Simulation summary

compound & case & functional & remark & lowest unoccupied level of the slab (after the step, with any gaseous product gone, relative to vacuum) [eV] \\
\hline
Si(100)-(2×1), with one H on each dimer atom & reaction Si-H* + SiHCl3 → Si-Cl* + SiH2Cl2 (ligand's swap with surface hydrogen), 1.18 nm² cell & HSE06-D3(BJ)//r²SCAN+rVV10 & its k-points omit Γ, so the gap may be too wide & -3.61 \\